Formula; System; Functional; Remark; Result
cod dissociation from adsorbed Pt(CH3)(cod) on Pt(111); cod: 1,5-cyclooctadiene; optB88-vdW//rev-vdW-DF2; the same calculation in rev-vdW-DF2 missed its lab check; transition-state energy relative to the adsorbed reactant 0.71 eV
the reaction CH3CH2OH* → CH3CHOH* + H* on Rh(111) precovered with 1.9 acac per nm²; 1.57 nm² cell, acac: acetylacetonate; rev-vdW-DF2; this method missed its lab check on clean surfaces' barriers; "transition-state energy relative to the adsorbed reactant 0.83 eV; E_a,rev (from separately adsorbed products) 0.61 eV"
reaction Mo((CH3)3CN)(N(CH3)2)2* → Mo((CH3)3CN)(N(CH3)2)* + N(CH3)2* on Mo/Si-terminated tetragonal MoSi2(110); -; RPBE//rev-vdW-DF2; -; transition-state energy relative to the adsorbed reactant 0.70 eV
the reaction SiH3CH3* → SiH2CH3* + H* on Si-terminated TaSi2(10-12) precovered with 7.9 CH3 per nm²; 1.53 nm² cell; RPBE//rev-vdW-DF2; "the surface itself rearranges; the layer rearranges into a lower form than its reference; an adsorbed state may be short-lived; the layer has a lower arrangement that the search missed; counts from the reactant's rearranged layer; the top may be too high, as its layer is in a higher form than the reactant's; only an estimate, as no saddle converged; the reactant is unbound in this method, so this means little"; transition-state energy relative to the adsorbed reactant 0.20 eV
reaction Si2Cl6* → SiCl2SiCl3* + Cl* on Si-terminated CoSi2(111) precovered with 1.3 iPr-amd per nm²; 1.49 nm² cell, iPr-amd: N,N'-diisopropylacetamidinate; RPBE//rev-vdW-DF2; the reactant is unbound in this method, so this means little; transition-state energy relative to the adsorbed reactant 1.80 eV
HCOOH(ads) → COOH(ads) + H(ads) on Ru(10-15) with 1.2 nm⁻² of preadsorbed 2,3-dimethylbutadiene; 1.69 nm² cell, dmbd: 2,3-dimethylbutadiene; RPBE//rev-vdW-DF2; an adsorbed state may be short-lived; transition-state energy relative to the adsorbed reactant 0.38 eV
CH2C(CH)CH2* → CH2C(C)CH2* + H* on Al/Ru-terminated RuAl(110); -; rev-vdW-DF2; this method missed its lab check; transition-state energy relative to the adsorbed reactant 0.58 eV
Nb(CH3)3Cl2* → Nb(CH2)(CH3)2Cl2* + H* step on NbSi2(10-12) with Si termination and 9.8 H per nm² preadsorbed; in-plane cell area 1.53 nm²; r²SCAN+rVV10//rev-vdW-DF2; "the same calculation in rev-vdW-DF2 missed its lab check on clean surfaces' barriers; the layer rearranges into a higher form than its reference, and a lower one may exist; the surface itself rearranges"; transition-state energy relative to the adsorbed reactant 0.48 eV
the reaction cyclo[C(O)CCCHCHCH]* → CCCHCHCHCO* on Ir(100); -; optB88-vdW//rev-vdW-DF2; the same calculation in rev-vdW-DF2 missed its lab check; transition-state energy relative to the adsorbed reactant 0.74 eV
SiH3N(CH3)2* fragmentation step giving N(CH3)2* + SiH3* on a Ti5Si3(0001) slab with an Si/Ti mixed termination; -; RPBE//rev-vdW-DF2; "the program warned about an electronic state; it probably has a faster way to split"; "transition-state energy relative to the adsorbed reactant 0.66 eV; transition-state energy referenced to the vapour-phase reactant -1.13 eV"
Hf(CH3O)(CH3)* → Hf(CH3)* + CH3O* on HfSi(210) (Si-term., b < c < a); -; rev-vdW-DF2; this method missed its lab check; transition-state energy relative to the adsorbed reactant 1.56 eV
decomposition of SiH3N(CH3)2* to SiH2N(CH3)2* + H* over silicon-terminated Mo3Si(110) with preadsorbed iodine (5.9 atoms/nm²); in-plane cell area 1.35 nm²; RPBE//rev-vdW-DF2; "the layer rearranges into a higher form than its reference, and a lower one may exist; getting through the layer probably has a higher barrier; the reactant is unbound in this method, so this means little"; transition-state energy relative to the adsorbed reactant 2.21 eV
reaction NiCpN* → Ni(Cp)* + N* on Al-terminated Ni2Al3(10-11); -; r²SCAN+rVV10//rev-vdW-DF2; the same calculation in rev-vdW-DF2 missed its lab check; transition-state energy relative to the adsorbed reactant 0.47 eV
reaction Mo(C6H6)2* → Mo(cyclo[CCHCHCHCHCH])(C6H6)* + H* on Si-terminated Mo5Si3(110); -; rev-vdW-DF2; this method missed its lab check; "transition-state energy relative to the adsorbed reactant 0.72 eV; transition-state energy referenced to the vapour-phase reactant -0.35 eV"
Al(C2H5)3* → Al(C2H5)2* + C2H5* on the (110) face of IrAl, Al/Ir-terminated, with 6.8 Cl nm⁻² preadsorbed; in-plane cell area 1.02 nm²; optB88-vdW//rev-vdW-DF2; "the same calculation in rev-vdW-DF2 missed its lab check on clean surfaces' barriers; an adsorbed state may be short-lived; it may split as it lands; the saddle is mainly another motion than the bond's breaking"; transition-state energy relative to the adsorbed reactant 0.31 eV
reaction AlH(acac)* → Al(acac)* + H* on Al-terminated NiAl(100); acac: acetylacetonate; RPBE//rev-vdW-DF2; -; transition-state energy relative to the adsorbed reactant 0.69 eV
the reaction CH3OH* → CH2OH* + H* on Mo(110) precovered with 4.5 N(CH3)2 per nm²; 1.12 nm² cell; RPBE//rev-vdW-DF2; "the layer rearranges into a higher form than its reference, and a lower one may exist; the reactant is unbound in this method, so this means little"; transition-state energy relative to the adsorbed reactant 1.06 eV
reaction Si3H8* → SiH3SiHSiH3* + H* on Si-terminated NiSi2(111) precovered with 1.7 PF3 per nm²; in-plane cell area 1.15 nm²; rev-vdW-DF2; this method missed its lab check on clean surfaces' barriers; "transition-state energy relative to the adsorbed reactant 0.61 eV; transition-state energy referenced to the vapour-phase reactant -0.01 eV"
the reaction Co(CH3CH(CH3)NCHCNCH(CH3)CH3)* → Co* + CH3CH(CH3)NCHCNCH(CH3)CH3* on Co/Si-terminated CoSi(100) precovered with 12.8 Si per nm²; 1.56 nm² cell; r²SCAN+rVV10//rev-vdW-DF2; "the same calculation in rev-vdW-DF2 missed its lab check on clean surfaces' barriers; the surface itself rearranges; the path may rise further; only an estimate, as no saddle converged; the slab's lower magnetic state isn't used"; transition-state energy relative to the adsorbed reactant 1.12 eV
SiCl2I* → SiClI* + Cl* on the Ni/Si-terminated NiSi(010) surface (lattice parameters b < a < c); -; r²SCAN+rVV10//rev-vdW-DF2; the same calculation in rev-vdW-DF2 missed its lab check; transition-state energy relative to the adsorbed reactant 0.23 eV
the reaction CH3CHCH2* → CH3CHCH* + H* on Si/Ti-terminated C54-TiSi2(131) (axes a < b < c); -; rev-vdW-DF2; this method missed its lab check; "transition-state energy relative to the adsorbed reactant 0.83 eV; transition-state energy referenced to the vapour-phase reactant -0.46 eV"
the reaction TiO* → Ti* + O* on N/Ti-terminated TiN(100); -; r²SCAN+rVV10//rev-vdW-DF2; the same calculation in rev-vdW-DF2 missed its lab check; transition-state energy relative to the adsorbed reactant 2.32 eV
the reaction Hf(NH3)I2* → HfI2* + NH3* on Hf/N-terminated HfN(100); -; r²SCAN+rVV10//rev-vdW-DF2; the same calculation in rev-vdW-DF2 missed its lab check; transition-state energy relative to the adsorbed reactant 0.70 eV
the reaction CH3CHCH2NCH3* → CH3CHCHNCH3* + H* on Al/Cu-terminated θ-CuAl2(101); -; optB88-vdW//rev-vdW-DF2; "the same calculation in rev-vdW-DF2 missed its lab check; the surface itself rearranges"; transition-state energy relative to the adsorbed reactant 1.10 eV